A surface Ta atom (bonded to H and 10 Ta, and to C and Pt of the adsorbate; level with the adsorbate-free surface's top heavy atom) beside reacted Pt(MeCp)Me3 (split into C8H13Pt (on Ta) and CH3 (on Ta)) on bare Ta(110) (coverage 0.81 per nm²) was studied in r²SCAN ΔSCF on r²SCAN+rVV10 geometries (remark: its lab check passed, but had no case like this; other products may be lower), where its Ta 4f7/2 BE (vs. EF, one-point calibration to experiment) equals 21.97 eV, its Ta 4f7/2 CLS relative to the substrate component equals 0.41 eV, its initial-state contribution to the Ta 4f7/2 core-level shift relative to the substrate peak equals 0.44 eV and its final-state contribution to the Ta 4f7/2 core-level shift relative to the substrate peak equals -0.03 eV.